## orthorhombic TiO(OH)2 (titanyl hydroxide) (Ima2, orthorhombic)
r2SCAN+rVV10 results
atomic volume: 9 A^3/atom